Calculated properties

## reactant complex of the gas-phase abstraction CuI + SiCl3 → Cu + SiCl3I, doublet
ωB97X-D3(BJ) results
Cu-I bond length (bond that breaks during the reaction): 2.38 Å
Mayer bond order (MBO) of the Cu–I bond cleaved during the reaction: 1.09
distance between the Si and I atoms that become bonded in the reaction: 4.24 Å
Mayer bond order for the silicon–iodine bond established in the course of the reaction: 0.08